DFT results

1. clean silver (111) surface, ordered monolayer of the phosphonic acid C6H2F5O3P (R-PO(OH)2 → RPO3H* + ½ H2, R = pentafluorophenyl): r2SCAN+rVV10 on rev-vdW-DF2 geometries (remark: this kind of calculation missed its lab check) surface density that minimises the energy per adsorbed molecule (2.78, 3.47 and 3.97 compared) 3.97 molecules/nm²
2. bare Rh(111), ordered monolayer of the carboxylic acid C3H6O2 (R-COOH → RCOO* + ½ H2, R = ethyl): rev-vdW-DF2 (remark: this kind of calculation missed its lab check) surface density that minimises the energy per adsorbed molecule (4.02, 4.6 and 5.36 compared) 4.60 molecules/nm²